Simulation summary

formula  space group  case  method  remark  substitution energy E_sub [eV]
trigonal Cu3In4Ni5  P3m1  Pd replacing Cu (next to 5 In and 9 Ni), 1 in every 9 substituted  hybrid DFT (HSE06)  -  -0.77
Ga5AlAs2Sb4  Pmm2  Sn substituting for Sb (site 4 of 4), 1 in 8  optB86b-vdW  doubtful: it includes the strain energy of another functional's geometry  0.66
WPt12Al3  P4/mmm  Ni substituting for Al (site 1 of 2), 1 in 6  DFT (r2SCAN)  -  2.86
La4Au3Ag  Pm  Cd substituting for Ag, 1 in 4  r2SCAN+rVV10+SOC  doubtful: it includes the strain energy of another functional's geometry  0.06